According to r²SCAN+rVV10, KCaInSe3 [#63] has a formation energy of -1.46 eV/atom. According to r²SCAN, Ag2Au5Sb [#65] has a n(Sb 5p) per atom summed over filled states of 3.5 and an occupied Sb 5p band center relative to the Fermi level of -4.05 eV. At the r²SCAN+rVV10 level, ScAgBi2 [P4/nmm] shows a reflectivity (450 nm) of 57 %, a reflectivity (550 nm) of 60 %, a reflectivity (633 nm) of 59 % and a reflectivity (650 nm) of 60 %. According to r²SCAN, Ca8Ni2Ag [#2] has a formation energy of -0.06 eV/atom. At the r²SCAN level, ScZr2Ru [#99] shows a n(Sc 3d) per atom summed over filled states of 1.7, an occupied Sc 3d band center relative to the Fermi level of -1.89 eV, a n(Zr 4d) per atom summed over filled states of 3.1, an occupied Zr 4d band center relative to the Fermi level of -1.58 eV, a n(Ru 4d) per atom summed over filled states of 7.5 and an occupied Ru 4d band center relative to the Fermi level of -2.46 eV. At the r²SCAN level, Ti3TaMn2 [#123] shows a μ_Mn of 1.32 μ_B. According to r²SCAN+U, AgCuAlF6 [#15] has a principal EFG component Vzz at the Ag site of 3.41 ×10²¹ V/m², an Ag quadrupolar asymmetry parameter ηQ of 0.80, a principal EFG component Vzz at the Cu site of 29.5 ×10²¹ V/m², a Cu quadrupolar asymmetry parameter ηQ of 0.05, a magnitude of e²qQ/h at the Cu site of 157 MHz and a frequency of the uppermost Cu NQR line of 78.4 MHz. According to r²SCAN, Y3RhPt2In2Sn [Amm2] has a lightness in the CIE L*a*b* color space of 75, an a* coordinate in CIELAB color space of -1, a CIELAB b* of -1 and a CIELAB chroma of 1. At the r²SCAN level, K5Tl3O [#63] shows a distance between the nearest potassium and oxygen atoms of 2.50 Å and a shortest Tl–Tl distance of 3.03 Å. At the r²SCAN level, Cs2Mo3O9(SeO3) [#173] shows a distance to the convex hull of 0.0 meV atom⁻¹, an E_coh of 5.05 eV/atom and a mass per unit volume of 4.69 g/cm^3. At the r²SCAN+rVV10 level, CuIn2Se3S [P1] shows a ρλ along the worst axis of 27.4 ×10⁻¹⁶ Ω m². At the r²SCAN+U level, SrPb2PuO6 [C2/m] shows a magnitude of ms(Pu) with SOC of 1.70 μ_B.